First-principles data

[DFT (r2SCAN)] amorphous In-Ga oxide (In:Ga = 1:5), O atom (bonded to 3 Ga; 2.38 Å from the defect) at an O vacancy with one H 4.1 Å away (charge +1; as H on metal; the missing O was bonded to 3 Ga; the metals nearest to the vacant site are Ga at 2.2 Å, Ga at 2.6 Å, Ga at 2.9 Å, Ga at 3.1 Å and Ga at 3.1 Å) (remark: such values missed their lab check; a learned potential made the glass): quadrupole coupling C_Q of ¹⁷O = 5.49 MHz, field-gradient asymmetry η = 0.37